formula & measured & method & result \\
\hline
face-centered cubic silver & plasma energy = 9.12 eV (Drude model) & r²SCAN & density of states N(E) averaged over approximately E$_{F}$ ± 0.2 eV 0.258 states/eV per atom; average Fermi velocity 14.71 10⁵ m/s; Drude plasma energy ħω_p averaged over directions 9.344 eV; direction-averaged ρλ 8.493 10⁻¹⁶ Ω m² \\
A15-type GeV$_{3}$ & - & optB86b-vdW & density of states N(E) averaged over approximately E$_{F}$ ± 0.2 eV 1.476 states/eV per atom \\